{"compound": "Tl2CdCl8", "space_group": "#12", "system": "orbitals: Cd Cl Tl", "method": "r2SCAN+rVV10", "share of Tl p at the top of a free layer's filled states [%]": 0.00, "share of Cd s at the bottom of a free layer's empty states [%]": 1, "share of Cd d at the bottom of a free layer's empty states [%]": 0.00, "share of Cl s at the bottom of a free layer's empty states [%]": 4, "share of Cl p at the bottom of a free layer's empty states [%]": 48, "share of Tl s at the bottom of a free layer's empty states [%]": 45}